Computed values

wurtzite ZnO doped with 25% Ca on the cation sites, stress-free, one quasi-random Zn36Ca12O48 cell, single domain by r²SCAN (remark: not checked against measurements) → elastic constant C11 172 GPa, elastic constant C12 113 GPa, elastic constant C13 100 GPa, elastic constant C33 136 GPa, elastic constant C44 35 GPa
gas-phase reaction Y(MeCp)3 + NH3 → Y(MeCp)2(NH2) + MeCpH by ωB97M(2)//PBE0-D3(BJ) (remark: not checked against measurements; the saddle lies below the separated products; the barrier from the reactants' complex may be much higher) → enthalpy of activation at 298 K (one step, relative to separated reactants) 63.3 kJ/mol
reaction CH2CHCHCH2* + O* → CH2CHCCH2* + OH* on the Ir(111) surface by rev-vdW-DF2 (remark: this method missed its lab check; a lower path, on which other bonds change too, may exist) → Ea relative to separately adsorbed reactants 1.58 eV
binding of F⁻ to [AlF(H2O)5]²⁺ in aqueous solution to form [AlF2(H2O)4]⁺ and H2O by LC-ωPBE-D3(BJ)/SMD//B3LYP-D4 with no outer waters (remark: the same calculation in ωB97M-V/SMD missed its lab check; the method's mean absolute error on like measurements is 8.8 log units) → log10 K_assoc at T = 25 °C 22.7
4-monolayer-thick MoSe2 film stacked AbA/BcB/AbA/BcB from bottom to top, sites lettered from the bottom, anions in capitals, doped by two symmetric gates, carriers at 300 K, atoms held fixed by r2SCAN+rVV10 (remark: not checked against measurements) → fraction of holes in layer 3 from the bottom at p = 1×10¹³ cm⁻² 0.35, fraction of holes in layer 4 from the bottom at p = 1×10¹³ cm⁻² 0.12, fraction of holes in layer 1 from the bottom at p = 0.3×10¹³ cm⁻² 0.11, fraction of holes in layer 2 from the bottom at p = 0.3×10¹³ cm⁻² 0.43, fraction of holes in layer 3 from the bottom at p = 0.3×10¹³ cm⁻² 0.36, fraction of holes in layer 4 from the bottom at p = 0.3×10¹³ cm⁻² 0.10
the gas-phase dissociative electron attachment e⁻ + Ge(allyl)Me3 → Ge(allyl)Me2 + CH3⁻ by ωB97M-V//ωB97X-D3(BJ) (remark: not checked against measurements) → thermochemical threshold at 0 K 3.36 eV
InGaZnO4 (P2/m), W on In's site next to interstitial F, Ga and Zn ordered in rows, charge +2, on the In site with 6 O at 2.17 to 2.23 Å, atom: O with 1 W at 1.75 Å, 1 Zn at 2.08 Å and 1 F at 2.24 Å, 1.8 Å from the defect by r²SCAN → ground-state Bader charge of O -1.01 e, Δq_Bader(O) relative to the pristine bulk 0.27 e
freestanding (010)-oriented monoclinic Hf0.5Zr0.5O2 (P21/c) thin film with a thickness of 6 cation layers, Hf and Zr in alternate planes, with 1 NH3 taken up on each face per 27 Å² cell by one-shot HSE06 on r2SCAN+rVV10 orbitals and geometries (remark: not checked against measurements; sensitive to the arrangement of H; the k-mesh can miss a band edge) → χ (from bulk CBM, face with higher E_vac) 1.96 eV, electron affinity from the bulk CBM at the surface with the lower vacuum level 1.92 eV
clean (110) surface of molybdenum, Cl atom (in Cl3Mo; bonded to Mo, and to Mo of the surface) of the adsorbed product of the step MoCl4* → MoCl3* + Cl* (earlier: MoCl5 dissociates at its bond to Cl), coverage 0.89 per nm² by PBEsol ΔSCF on r2SCAN+rVV10 geometries (remark: its lab check passed, but had no case like this; the product may have lower forms) → Cl 2p3/2 BE (vs. EF, one-point calibration to experiment) 198.70 eV
CN(ads) → C(ads) + N(ads) on Ru(10-15) by harmonic transition-state theory on optB88-vdW//rev-vdW-DF2 (remark: the same calculation in rev-vdW-DF2 missed its lab check on barriers) → log10 k_fwd (s⁻¹) at 200 °C -1.8, log10 k_fwd (s⁻¹) at 300 °C 0.7, log10 k_fwd (s⁻¹) at 400 °C 2.5, log10 of the reverse rate coefficient in s⁻¹ per surface site at 300 °C, for unit coverages of the reacting species 1.0
fluorinated α-Al2O3(0001), θ(F) = 10.2 nm⁻², reaction Al(acac)3* → Al vacancy + Al(acac)3(g) at a top Al atom (originally bonded to 3 F and 3 O), in a rebuilt form of the surface, 1.37 nm² cell by RPBE//r2SCAN+rVV10 (remark: not checked against measurements; a state may be metastable; crowded by its periodic images; the starting site has a lower form; the surface has many rebuilt forms, and lower ones may exist) → E_des of the etch product 0.84 eV
the gas-phase dissociation Rh(iPr-amd)(CO) → Rh(CO) + iPr-amd, iPr-amd: N,N'-diisopropylacetamidinato by PBE0-D3(BJ)//ωB97X-D3(BJ) (remark: not checked against measurements) → energy required to break the bond at T = 0 K 3.22 eV
breakdown of CH3CH already adsorbed on rhodium (111) into CH3* and CH* by rev-vdW-DF2 → C–C separation in the transition state of the bond undergoing scission 1.90 Å, magnitude of the imaginary vibrational wavenumber at the saddle point, slab kept rigid 463 cm-1, Bader charge on the adsorbate in the transition state (net) -0.24 e, ZPE correction to the forward barrier -0.02 eV
gaseous AlEt2, name: diethylaluminium by r2SCAN-D4//ωB97X-D3(BJ) → AIE 6.15 eV
bixbyite In2O3 (Ia-3), vacancy of O next to a vacancy of O, net spin 1 μB at charge +3 and 0 μB at charge +2, in a metastable form at charge +3 by HISS (remark: one charge is never the lowest (negative U); the pair isn't bound at some charges; this method missed its lab check) → (3+/2+) level relative to the valence band maximum 1.86 eV, (3+/2+) level's depth below the conduction band minimum 1.68 eV
tetragonal tin monophosphide by PBEsol → a 3.821 Å, c 5.934 Å [expt.: a = 3.831, c = 5.963 Å (GeP type, tetragonal, high-pressure phase quenched to ambient, powder X-ray diffraction)]